Task: estimate the PBEsol result for Al3CoCu2Sc2Zr (Amm2, #38).
Answer: heat of formation -0.49 eV per atom

Q: What does r²SCAN give for the Hf3N(11-20) surface (P6322, #182) (11.0 Å slab)?
A: The work function Φ is 3.40 eV.

Q: What does HSE06 give for Co substituting for Ca in cubic CaSiO3 perovskite (Pm-3m) (12.5% Co)?
A: The net spin magnetic moment per cell is 3 Bohr magnetons.

Task: estimate the r²SCAN result for ordered CdS0.2Te0.6Se0.2 (Cm, #8).
Answer: density ρ 6.821 g/cm^3, average nearest-neighbor distance ⟨d_NN⟩ 2.825 Å, unit-cell parameter a 13.93 Å, cell length b 4.136 Å, c lattice constant 10.25 Å and conventional unit cell angle β 119.5 deg